Calculated properties

| Crystal | Case | Method | HOMO energy [eV] | LUMO energy (may be a diffuse state) [eV] | Continuum solvation energy [kJ/mol] | Dipole moment (about the center of mass) [D] |
|---|---|---|---|---|---|---|
| [GaI₂(H₂O)₄]+ in aqueous media | octahedral, singlet | ωB97M-V/SMD//B3LYP-D4 with no outer waters | -8.982 | -0.012 | -418.5 | 22.08 |
| aqueous [VOF2(OH)2]²⁻ | distorted trigonal bipyramidal, doublet | ωB97M-V/SMD//B3LYP-D4 with no outer waters | -8.478 | 0.969 | -917.6 | 3.86 |